When MoAl5 (space group C2/c) is calculated with HSEsol, the density of states within about 0.4 eV of the Fermi energy is 0.222 states/eV per atom.
When Au replacing Pd (6-fold site) in AlPdLu (space group P31m, #157) (1/9 substitution) is calculated with v2-sregTM, the density of states within about 0.4 eV of the Fermi energy is 0.598 states/eV per atom.
When Pd₂Se₃ (space group Pbcn, #60) is calculated with HSE06 hybrid DFT, the density of states within about 0.4 eV of the Fermi energy is 0.419 states/eV per atom.
We ran r2SCAN meta-GGA on a neutral Co vacancy in Fe5Co2Ni (space group I4/mmm) (32-atom cell) and found that its density of states within about 0.4 eV of the Fermi energy is 0.589 states/eV per atom, its spin polarisation near the Fermi level is -53.44 %, its net spin magnetic moment per cell is 72.6 μB and its maximum local spin moment is 2.995 μB.
When Au replacing Pt in PtMg₂SrSi (space group I4mm, #107) (1/5 substitution) is calculated with HSE06 hybrid DFT, the density of states within about 0.4 eV of the Fermi energy is 0.310 states/eV per atom.
We ran r2SCAN+SOC on Cd substituting for In (9-fold site) in AgIn5 (space group I4/mcm) (1 in 20) and found that its density of states within about 0.4 eV of the Fermi energy is 0.336 states/eV per atom.
When a neutral N vacancy in MoN (space group P6₃/mmc, #194) (supercell of 32 atoms) is calculated with r2SCAN meta-GGA, the density of states within about 0.4 eV of the Fermi energy is 0.401 states/eV per atom.
We ran r2SCAN meta-GGA on Co₉WVTi (space group R3m, #160) and found that its density of states within about 0.4 eV of the Fermi energy is 0.881 states/eV per atom.
We ran r2SCAN+SOC on a neutral Au vacancy (3-fold site) in Au₆Sr₂Ge₃ (space group P31m, #157) (supercell of 33 atoms) and found that its density of states within about 0.4 eV of the Fermi energy is 0.391 states/eV per atom.
We ran optB88-vdW on HfSnS2Te2 (space group P3m1) and found that its density of states within about 0.4 eV of the Fermi energy is 0.311 states/eV per atom.
We ran GGA-PBEsol on a neutral Ag-on-Ca antisite in CaAg2 (space group Imma) (24-atom cell) and found that its density of states within about 0.4 eV of the Fermi energy is 0.384 states/eV per atom.
When neutral Sc on the Bi site in BiTi₂Sc₂Sb (space group I4mm, #107) (supercell of 30 atoms) is calculated with WC, the density of states within about 0.4 eV of the Fermi energy is 1.175 states/eV per atom.
When NbMo2SiC4 (space group P3m1) is calculated with r2SCAN meta-GGA, the density of states within about 0.4 eV of the Fermi energy is 0.454 states/eV per atom.
When Ni₈Ru (space group I4/mmm, #139) is calculated with LDA (VWN), the density of states within about 0.4 eV of the Fermi energy is 1.607 states/eV per atom, the spin polarisation near the Fermi level is -25.34 % and the maximum local spin moment is 0.857 μB.
We ran GAM on FeB4 (space group Pnnm) and found that its density of states within about 0.4 eV of the Fermi energy is 0.366 states/eV per atom.
We ran r2SCAN meta-GGA on neutral Mo on the Cu site in CuMoTi (space group P4/nmm, #129) (supercell of 24 atoms) and found that its density of states within about 0.4 eV of the Fermi energy is 0.603 states/eV per atom.